According to RPBE//r2SCAN+rVV10, a neutral Al atom on Si's site in Si(001)-2x1:Br (surface cell area 2.36 nm²) (remark: r2SCAN+rVV10 missed its lab check) has an energy of the atom in the sixth layer relative to the ninth layer of -0.03 eV and a ΔE_seg(9→1), site Br lost to the gas phase as ½ Br2, negative = favourable of 0.59 eV.